First-principles data

Q: What does ωB97M-V/SMD//B3LYP-D4 with no outer waters give for [Ce(C4H4O6)(H2O)6]2+ (solvent: water) (square antiprismatic, singlet, ligand bound by 1 alcohol O and 1 carboxyl O, protonated at alcohol O and carboxyl O; ligand, in any protonation state: L-tartrate)?
A: The Wiberg bond order from Ce to the ligand's alcohol O is 1.25, the Ce–O(carboxyl) Wiberg bond index is 0.61, the minimum cerium–water Wiberg bond index is 0.36 and the highest Wiberg bond index (WBI) between Ce and a coordinated water molecule is 0.42.